DFT results

[HISS] Ta₄Nb₂C₃ [P3m1, no. 156]: electronic DOS in a window of about ±0.4 eV centered on the Fermi energy = 0.215 states/eV per atom
[DFT (r2SCAN)] SrCaPd4In2 [P-6m2]: electronic DOS in a window of about ±0.4 eV centered on the Fermi energy = 0.441 states/eV per atom
[MS1] CaFeCoC₂ [I4̄m2, no. 119]: electronic DOS in a window of about ±0.4 eV centered on the Fermi energy = 0.392 states/eV per atom
[DFT-LDA] ordered Sn₀.₁₈₇₅Ge₀.₈₁₂₅ [Cm, no. 8], neutral Ge vacancy (site 7 of 13), 48-atom cell (remark: doubtful: a label or description may not fit the structure that was computed): electronic DOS in a window of about ±0.4 eV centered on the Fermi energy = 0.176 states/eV per atom
[DFT (PBEsol)] NiAuAgIn2 [P3m1]: electronic DOS in a window of about ±0.4 eV centered on the Fermi energy = 0.476 states/eV per atom
[HSE12] Hf₃Zr₄N₇ [C2/m, no. 12]: electronic DOS in a window of about ±0.4 eV centered on the Fermi energy = 0.264 states/eV per atom
[r2SCAN+rVV10] Mg₃IrZn₈ [P3m1, no. 156], substitutional Ag on the Mg site (next to 4 Mg and 12 Zn), 1 in 9: electronic DOS in a window of about ±0.4 eV centered on the Fermi energy = 0.230 states/eV per atom
[hybrid DFT (HSE06)] V₅Mo [P3̄m1, no. 164]: electronic DOS in a window of about ±0.4 eV centered on the Fermi energy = 1.063 states/eV per atom
[SCAN+rVV10] CoPdGe₄ [R3̄m, no. 166], neutral H interstitial, 24-atom cell: electronic DOS in a window of about ±0.4 eV centered on the Fermi energy = 0.351 states/eV per atom
[AM05] PtAu₃ [Pmmm, no. 47], neutral Au vacancy (next to 10 Au and 2 Pt), 32-atom cell: electronic DOS in a window of about ±0.4 eV centered on the Fermi energy = 0.465 states/eV per atom
[DFT (r2SCAN)] V₂Ru₃Zn [P4/mmm, no. 123], substitutional Cu on the Ru site (next to 6 Ru and 8 V), 1 in 12: electronic DOS in a window of about ±0.4 eV centered on the Fermi energy = 0.483 states/eV per atom
[r2SCAN+D3(BJ)] In₃Te₄ [R3̄m, no. 166], substitutional Cd on the In site (site 1 of 2), 1 in 12 (remark: doubtful): electronic DOS in a window of about ±0.4 eV centered on the Fermi energy = 0.207 states/eV per atom
[DFT (r2SCAN)] In5Al [Cmmm], neutral Al vacancy, 36-atom cell: electronic DOS in a window of about ±0.4 eV centered on the Fermi energy = 0.440 states/eV per atom
[hybrid DFT (HSE06)] TiCoNi2Al4 [P4/mmm], Nb substituting for Ti, 1 in 4: electronic DOS in a window of about ±0.4 eV centered on the Fermi energy = 0.326 states/eV per atom
[DFT (PBEsol)] Pd₇SnPb₇ [Pm, no. 6]: electronic DOS in a window of about ±0.4 eV centered on the Fermi energy = 0.477 states/eV per atom, alloy formation enthalpy from the P2/m parent compounds Pd₇Sn₈ and Pd₇Pb₈ = 8.475 meV atom⁻¹
[DFT (r2SCAN)] Sc4AgZn2In [R-3m], Hg substituting for Zn, 1 in 8: electronic DOS in a window of about ±0.4 eV centered on the Fermi energy = 0.756 states/eV per atom